Calculated properties

| Compound | Symmetry | Case | Functional | Remark | Result |
|---|---|---|---|---|---|
| 2H-MoSe2 | P63/mmc | interstitial Ru | G0W0@r²SCAN + r²SCAN+rVV10 relaxation energies | a lower state may be missing; less sure for a partly filled d or f shell; a charge may not be stable; not converged with the cell's size; not checked against measurements | charge-state transition level (−2/−1) referenced to the VBM 1.18 eV |
| an extra Co atom in hydrogenated amorphous silicon nitride (SiN:H) with 20% H | - | mean over cells' lowest sites | r²SCAN | not checked against measurements; the glass is a bond-switching model; the guest binds to a flaw of the glass in some cells; charge or spin leaves the guest in some cells; an electronic state is unsure; inside a band | charge-state transition level (+2/+3) referenced to the VBM -0.63 eV |
| zirconium(IV) oxide | P4_2/nmc | interstitial Pd (Pd_i) | HSE06 | a lower state may be missing; less sure for a partly filled d or f shell; the host's gap may be too narrow; this method missed its lab check | charge-state transition level (+2/+4) referenced to the VBM 2.05 eV; charge-state transition level (+2/+4) under the CBM 3.68 eV; charge-state transition level (+1/+2) referenced to the VBM 3.02 eV; charge-state transition level (+1/+2) under the CBM 2.72 eV; charge-state transition level (0/+1) referenced to the VBM 3.29 eV; charge-state transition level (0/+1) under the CBM 2.45 eV |
| Cr adsorbed on free-standing single-layer 2H-WSe2 | - | - | HSE06 | such values missed their lab check | charge-state transition level (0/+1) referenced to the VBM 1.12 eV; charge-state transition level (0/+1) under the CBM 0.96 eV; charge-state transition energy E(+1/0) on the absolute vacuum scale -4.36 eV |
| GeSi3 | P-4m2 | interstitial K, an ordered alloy | DD-RSH-CAM + a hydrogenic model with r²SCAN's band mass | a lower state may be missing; this method missed its lab check | charge-state transition level (0/+1) referenced to the VBM 0.87 eV; charge-state transition level (0/+1) under the CBM 0.03 eV |
| rhombohedral diantimony tritelluride | R-3m | Sb-site Cr (CrSb) | HSE06 | an unsure finite-size correction; spin-orbit coupling matters here, and is left out; less sure for a partly filled d or f shell; this method missed its lab check | charge-state transition level (−1/0) referenced to the VBM 0.13 eV; charge-state transition level (−1/0) under the CBM 0.31 eV |
| rhombohedral lithium metaniobate | R3c | Li-site W (WLi) | G0W0@r²SCAN + r²SCAN relaxation energies | spin-orbit coupling matters here, and is left out; less sure for a partly filled d or f shell; a charge may not be stable; the host's gap is unsure; not converged with the cell's size; not checked against measurements | charge-state transition level (+3/+4) referenced to the VBM 3.64 eV; charge-state transition level (+2/+3) referenced to the VBM 3.88 eV; charge-state transition level (+1/+2) referenced to the VBM 3.89 eV |
| monoclinic hafnium(IV) oxide | - | O-site Te (TeO), oxygen site having 4 hafnium neighbours, mean distance 2.20 Å, excess of spin-up over spin-down worth 0 μB at charge +4 and 1 μB at charge +3 | HSE06 | it has rearranged away from the named sites; one charge is never the lowest (negative U); an unsure charge correction | charge-state transition level (+3/+4) referenced to the VBM 2.92 eV; charge-state transition level (+3/+4) under the CBM 2.80 eV |